Crystal  Space group  Case  Theory  Remark  Oxygen-17 hyperfine interaction tensor eigenvalue closest to zero [MHz]  Intermediate-magnitude principal value of the ¹⁷O hyperfine tensor [MHz]  Largest-magnitude principal value of the ¹⁷O hyperfine tensor [MHz]  Core correction A$_{1c}$ to the ¹⁷O Fermi-contact hyperfine coupling [MHz]
monoclinic O$_{2}$Zr  P2$_{1}$/c  Ni-for-Zr substitution, charge -1, spin 1/2, about C1 symmetry, nucleus: O with 1 Ni at 2.00 Å and 3 Zr at 2.18 to 2.30 Å, 2.0 Å from the atom with the most spin  HSE06  -  -7.83  9.10  -9.60  -5.65
monoclinic HfO$_{2}$  P2$_{1}$/c  Zr–La complex (Zr$_\text{Hf}$–La$_\text{Hf}$), charge +2, spin 3/2, about C1 symmetry, nucleus: O with 1 Zr at 2.10 Å, 2 Hf at 2.10 to 2.24 Å and 1 O at 2.31 Å, 8.02 Å from the atom with the most spin  HSE06  -  4.44  4.98  -63.3  19.5
rutile TiO2  P42/mnm  Ta on Ti's site, charge 0, spin 1/2, about C2v symmetry, nucleus: O with 3 Ti at 1.86 to 2.03 Å, 2.03 Å from the atom with the most spin, mean of 2 alike, the lower in isotropic coupling's size of 2 such  HSE06  the defect's images may have set the spin's place  0.66  7.81  9.61  -1.21
ZrSiO4  I41/amd  F on O's site next to a vacancy of O, charge 0, spin 1/2, about Cs symmetry, nucleus: O with 1 Si at 1.63 Å and 2 Zr at 2.14 to 2.29 Å, 5.11 Å from the atom with the most spin  HSE06  this charge is never the stable one  -8.06  -8.07  -11.2  0.63
corundum (Al$_{2}$O$_{3}$)  -  Rh in an interstitial position, charge +1, spin 1, about S6 symmetry, nucleus: O with 4 Al at 1.88 to 2.09 Å and 1 Rh at 2.15 Å, 2.15 Å from the atom with the most spin, mean of 6 alike  HSE06  -  -25.8  -25.9  -48.9  5.36
HfO$_{4}$Si  I4$_{1}$/amd  Y–P complex (Y$_\text{Hf}$–P$_\text{Si}$), charge -1, spin 1/2, about C1 symmetry, nucleus: O with 1 P at 1.68 Å and 2 Hf at 2.08 to 2.19 Å, 1.68 Å from the atom with the most spin  HSE06  this charge is never the stable one  -115  -116  -196  20.1
HfZrO4  Pc  Al on Zr's site next to N on O's site, polar orthorhombic phase, Hf and Zr in alternate (001) planes, charge -1, spin 1/2, on the O site with 1 Hf and 2 Zr at a mean 2.11 Å, about C1 symmetry, nucleus: O with 2 Zr at 2.02 to 2.20 Å and 1 Hf at 2.12 Å, 2.7 Å from the atom with the most spin  HSE06  -  -6.42  -6.54  -27.5  5.65
β-Ga$_{2}$O$_{3}$  -  Si–Fe complex (Si$_\text{Ga}$–Fe$_\text{Ga}$), charge +1, spin 5/2, on the Ga site with 4 O at a mean 1.84 Å and the Ga site with 6 O at a mean 2.00 Å, about Cs symmetry, nucleus: O with 1 Si at 1.65 Å and 1 Fe at 2.10 Å, 2.1 Å from the atom with the most spin  HSE06  -  -7.17  -7.48  -14.6  1.63
low quartz (O$_{2}$Si)  -  Sn–Al complex (Sn$_\text{Si}$–Al$_\text{Si}$), charge +1, spin 1, about C1 symmetry, nucleus: O with 1 Si at 1.61 Å and 1 Al at 1.67 Å, 2.83 Å from the atom with the most spin  HSE06  HSE06, which gave the structure, may spread the hole too far  1.91  5.59  -17.9  7.58
hexagonal La$_{2}$O$_{3}$  -  Mn-for-La substitution, charge +2, spin 1, about C3v symmetry, nucleus: O with 6 La at 2.46 to 2.86 Å, 5.83 Å from the atom with the most spin, mean of 3 alike  HSE06  -  -0.23  -0.23  -0.80  0.11
MgO  Fm$\bar{3}$m  vacancy–Sc complex (V$_\text{Mg}$–Sc$_\text{Mg}$), charge +2, spin 3/2, about C2v symmetry, nucleus: O with 5 Mg at 2.09 to 2.20 Å, 2.97 Å from the atom with the most spin, mean of 2 alike  HSE06  -  10.8  13.1  -67.3  23.7
Si2N2O  Cmc21  Ni on Si's site, charge -1, spin 3/2, about C1 symmetry, nucleus: O with 2 Si at 1.62 to 1.63 Å, 4.33 Å from the atom with the most spin  HSE06  -  -0.33  -0.42  -1.68  0.30
zinc blende BN  -  O–C complex (O$_\text{N}$–C$_\text{B}$), charge -1, spin 1/2, about Cs symmetry, nucleus: O with 3 B at 1.46 to 1.52 Å, part of the defect, 2.1 Å from the atom with the most spin  HSE06  -  -36.5  -36.6  -68.3  7.64
C-type O$_{3}$Y$_{2}$  -  vacancy–Si complex (V$_\text{Y}$–Si$_\text{Y}$), charge -1, spin 1/2, on the Y site with 6 O at a mean 2.28 Å and the Y site with 6 O at a mean 2.28 Å, about C1 symmetry, nucleus: O with 4 Y at 2.21 to 2.33 Å, 2.78 Å from the atom with the most spin  HSE06  this charge is never the stable one  -3.77  -3.82  -24.6  5.66
alpha-quartz GeO$_{2}$  -  Ti-for-Ge substitution, charge +1, spin 1/2, about C1 symmetry, nucleus: O with 1 Ge at 1.76 Å and 1 Ti at 1.77 Å, 2.89 Å from the atom with the most spin  HSE06  a lower, rearranged state exists  2.31  3.00  -30.1  9.60